TiNH in F-43m, cubic, sheared by +3% between the [001] and [110] axes
functional: hybrid DFT (HSE06)
mean distance to the nearest neighbour: 1.942 Å
shortest distance from Ti to its first shell of neighbours: 1.937 Å
longest distance from Ti to its first shell of neighbours: 2.143 Å